DFT results

PBEsol+D3 gives cubic LaAg4Sn (F-43m, #216) an average DOS within approximately ±0.4 eV of the Fermi level of 0.500 states/eV per atom.
optPBE-vdW gives CoPdNi2 (I-4m2) an average DOS within approximately ±0.4 eV of the Fermi level of 1.359 states/eV per atom, an electron spin polarization in an energy window around EF of -63.65 % and a largest local spin magnetic moment μ_spin of 1.778 μB.
HSE06 predicts that Pd substituting for Ru in RuIrCo (I4mm) (1 in 9) (remark: doubtful: the cells may be in different spin or electronic states, so their differences needn't come from the stated change) has an average DOS within approximately ±0.4 eV of the Fermi level of 0.616 states/eV per atom, an electron spin polarization in an energy window around EF of 0.36 % and a net spin magnetic moment per cell of 21.3 μB.
HSE06 gives a neutral vacancy on the B sublattice (V_B) in rhombohedral PtPdAgB (R3m, #160) (calculated in a cell of 28 atoms) an average DOS within approximately ±0.4 eV of the Fermi level of 0.244 states/eV per atom.
AM05 predicts that a neutral Zn vacancy (site 1 of 3) in Sr2CaZn9 (C2/m) (36-atom cell) has an average DOS within approximately ±0.4 eV of the Fermi level of 0.476 states/eV per atom.
PBEsol predicts that Bi-site Mn (Mn_Bi) in tetragonal Bi2O2Te (I4/mmm, #139) (sublattice concentration 1/10) has an average DOS within approximately ±0.4 eV of the Fermi level of 0.071 states/eV per atom, an electron spin polarization in an energy window around EF of -3.19 %, a net spin magnetic moment per cell of 4.002 μB and a largest local spin magnetic moment μ_spin of 3.148 μB.
r²SCAN gives Si-site As (As_Si) (4-fold site) in orthorhombic La2TiRh4Si3 (C222, #21) (sublattice concentration 1/9) an average DOS within approximately ±0.4 eV of the Fermi level of 0.624 states/eV per atom.
HSE06 predicts that tetragonal Pt4Pd5Zn4 (I4/m, #87) has an average DOS within approximately ±0.4 eV of the Fermi level of 0.437 states/eV per atom.
vdW-DF-cx predicts that 1T-PtSe2 has an average DOS within approximately ±0.4 eV of the Fermi level of 0.254 states/eV per atom.
HSE03 predicts that S substituting for Se (site 5 of 7) in Y4ScSe7 (Cm) (1 in 21) has an average DOS within approximately ±0.4 eV of the Fermi level of 0.164 states/eV per atom.
LDA predicts that Ni-site Pt (Pt_Ni) in tetragonal NiZrGeAs (P4/nmm, #129) (sublattice concentration 1/8) has an average DOS within approximately ±0.4 eV of the Fermi level of 0.609 states/eV per atom, an electron spin polarization in an energy window around EF of -6.08 % and a largest local spin magnetic moment μ_spin of 0.199 μB.
LDA gives a neutral vacancy on the Cu sublattice (V_Cu) in hexagonal La2Cu3Si (P6_3/mmc, #194) (calculated in a cell of 36 atoms) an average DOS within approximately ±0.4 eV of the Fermi level of 0.466 states/eV per atom.